Calculated properties

| formula | system | theory | remark | result |
|---|---|---|---|---|
| amorphous phase of HfO2 | reaction Hf-O + H2O → Hf-OH + H-O of one molecule with one Hf-O bond, one representative bond of length 2.2 Å between the attacked Hf (bound to 6 O) and the departing O (bound to 4 Hf, at 99°, 102° and 105° to the bond) | transition-state theory on r²SCAN+rVV10 | not checked against measurements; a learned potential made the glass; other bonds change too; may be several orders of magnitude too high; the search is unsure in glasses with a metal; includes the molecule's move from another atom, where it may react more easily; rough, as the saddle's unstable mode wasn't resolved; the attacked bond doesn't fully break; a higher saddle may lie on the way; no tunnelling or back reaction | log10 of the first-order rate constant in s⁻¹ at 25 °C for a molecule adjacent to the bond -37.1 |
| CuAl2-type dichromium boride | r2SCAN-relaxed structure | PBEsol + Boltzmann transport with a constant mean free path | not checked against measurements; the lattice has imaginary phonons at 295 K in one or more functionals | transverse ordinary magnetoresistance Δρ/ρ0 (three-axis mean, B × mean free path = 100 T·nm) 1.7 %; transverse ordinary magnetoresistance Δρ/ρ0 (three-axis mean, B × mean free path = 1000 T·nm) 41 %; orbital Δρ/ρ (B ∥ I, three-axis average, Bℓ = 100 T nm) 0.85 %; orbital Δρ/ρ (B ∥ I, three-axis average, Bℓ = 1000 T nm) 18 % |